The reaction SiH3Cl(g) → SiH3* + Cl* (dissociative adsorption) at two top atoms that surface each other across a trough (bare Si and bare Si) on otherwise H-covered Si(110) (1.25 nm² cell) was studied in r2SCAN+rVV10 (remark: this method missed its lab check on barriers), where its Ea from the adsorbed state equals 0.42 eV, its ETS relative to separated reactants equals 0.17 eV, its Ea,rev equals 2.51 eV and its energetic span of the reaction path (largest rise from any state to a later one) equals 0.42 eV.
The reaction O-H* + Si(OH)(OtBu)3 → O-Si(OtBu)3* + H2O (Si(OH)(OtBu)3 = tris(tert-butoxy)(hydroxy)silane) on amorphous SiO2 with 4.1×10¹⁴ OH/cm² (1.45 nm² of surface per supercell) was studied in optB88-vdW//r2SCAN+rVV10 (remark: r2SCAN+rVV10 missed its lab check on barriers; one patch of a glass that a learned potential made; the slab has a lower form), where its activation barrier relative to the adsorbed state equals 1.72 eV and its ETS relative to the separated reactants equals -0.15 eV.